- MgGeP$_{2}$ (Pna2$_{1}$): DFT-HSE06 formation enthalpy -0.4 eV per atom
- Mn2NiGa (Fm-3m): DFT-r2SCAN formation enthalpy -0.2 eV per atom
- BaNi$_{2}$HfO$_{6}$ (Cm): r²SCAN+U formation enthalpy -2.3 eV per atom
- Ga$_{2}$Sn$_{2}$O$_{5}$ (P2/c): r²SCAN+rVV10 formation enthalpy -1.8 eV per atom